Computed values

Calculations on one In atom adsorbed on 4% biaxially tensile-strained free-standing pristine monolayer h-BN (adsorbed state, 72-atom supercell of the sheet) with HSE06+rVV10 on r2SCAN+rVV10 geometries yield an E$_{HOMO}$ − E$_{vac}$ (atom side) of -3.14 eV and a LUMO energy relative to the vacuum level on the atom's side of -2.21 eV.

Calculations on Sc single atom on defective free-standing 1H-WSe$_2$ monolayer with a four-atom vacancy (1 W + 3 neighbouring Se) cut from the upper side (landing site when arriving from above, periodic 77-atom sheet) with r2SCAN+rVV10 yield an E$_{HOMO}$ − E$_{vac}$ (atom side) of -5.08 eV and a LUMO energy relative to the vacuum level on the atom's side of -4.72 eV.

Calculations on a single Pd atom on free-standing 1L 1H-MoS$_2$ with one S vacancy in the upper face at ε = +6% (biaxial tension) (landing site when arriving from above, periodic 80-atom sheet) with r2SCAN+rVV10 yield an E$_{HOMO}$ − E$_{vac}$ (atom side) of -5.66 eV and a LUMO energy relative to the vacuum level on the atom's side of -5.18 eV.

With HSE06+rVV10 on r2SCAN+rVV10 geometries, we obtain for one In atom on free-standing monolayer 1H-MoS2 with one S vacancy in the upper face, at 2% biaxial tension (where it lands from above, in a periodic sheet of 80 atoms) an E$_{HOMO}$ − E$_{vac}$ (atom side) of -5.87 eV and a LUMO energy relative to the vacuum level on the atom's side of -4.70 eV.

Calculations on one Zr atom on defect-free freestanding single-layer 1T-HfSe$_2$ (adsorbed state, 48-atom supercell of the sheet) with r2SCAN+rVV10 yield an E$_{HOMO}$ − E$_{vac}$ (atom side) of -4.91 eV and a LUMO energy relative to the vacuum level on the atom's side of -4.47 eV.

With HSE06+rVV10 on r2SCAN+rVV10 geometries, we obtain for one Re atom on suspended single-layer 1H-WSe$_2$ with one O substituting for Se on the upper side (landing site when arriving from above, periodic 81-atom sheet) an E$_{HOMO}$ − E$_{vac}$ (atom side) of -4.85 eV and a LUMO energy relative to the vacuum level on the atom's side of -3.92 eV.

With r2SCAN+rVV10, we obtain for one Zr atom on free-standing monolayer 1H-MoSe2 with one Se vacancy in the upper face (where it lands from above, in a periodic sheet of 80 atoms) an E$_{HOMO}$ − E$_{vac}$ (atom side) of -5.15 eV and a LUMO energy relative to the vacuum level on the atom's side of -3.78 eV.

With r2SCAN+rVV10, we obtain for one Zr atom on free-standing monolayer 1H-MoTe2 with two Te vacancies, one in each face and as close as they can be (where it lands, in a periodic sheet of 61 atoms) an E$_{HOMO}$ − E$_{vac}$ (atom side) of -4.68 eV and a LUMO energy relative to the vacuum level on the atom's side of -3.83 eV.

With HSE06+rVV10 on r2SCAN+rVV10 geometries, we obtain for one K atom on free-standing monolayer 1H-MoSe2 with a vacancy of one Mo and all its six Se neighbours (where it lands, in a periodic sheet of 74 atoms) an E$_{HOMO}$ − E$_{vac}$ (atom side) of -5.40 eV and a LUMO energy relative to the vacuum level on the atom's side of -4.93 eV.

With HSE06+rVV10 on r2SCAN+rVV10 geometries, we obtain for one Zn atom on suspended single-layer 1H-MoTe$_2$ with one O substituting for Te on the upper side (landing site when arriving from above, periodic 63-atom sheet) an E$_{HOMO}$ − E$_{vac}$ (atom side) of -5.38 eV and a LUMO energy relative to the vacuum level on the atom's side of -3.95 eV.

With r2SCAN+rVV10, we obtain for one Li atom on free-standing pristine monolayer 1H-MoS2, at 6% biaxial tension (where it lands, in a periodic sheet of 81 atoms) (remark: the spin state depends on the k-mesh) an E$_{HOMO}$ − E$_{vac}$ (atom side) of -5.01 eV and a LUMO energy relative to the vacuum level on the atom's side of -4.87 eV.